Simulation summary

When a dilute solid solution of lead in copper held at 320 °C and −1.5 GPa is calculated with VASP (PBE) (remark: positive pressure is hydrostatic tension), the solute–vacancy exchange barrier is 0.136 eV, the attempt frequency ν0 is 1.67 THz, the solute diffusion activation energy is 1.37 eV and the common logarithm of the diffusion constant of the solute in cm²/sec is -13.70.
When a dilute solid solution of magnesium in aluminum held at 220 °C and +0.6 GPa is calculated with GGA-PBEsol (remark: positive pressure is hydrostatic tension), the solute–vacancy exchange barrier is 0.431 eV, the lattice relaxation volume of the solute is 4.80 Å^3 and the attempt frequency ν0 is 5.43 THz.
We ran GGA-PBEsol on a dilute solid solution of indium in silver held at 340 °C and −0.5 GPa (remark: positive pressure is hydrostatic tension) and found that its solute–vacancy exchange barrier is 0.490 eV.
When Ni impurity in Al at 550 °C is calculated with our DFT code (LDA), the solute–vacancy exchange barrier is 1.02 eV, the attempt frequency ν0 is 1.12 THz, the solute diffusion activation energy is 1.71 eV and the common logarithm of the diffusion constant of the solute in cm²/sec is -12.75.
When Cu in Rh at 770 °C is calculated with GGA-PBEsol, the solute–vacancy exchange barrier is 0.974 eV and the attempt frequency ν0 is 3.14 THz.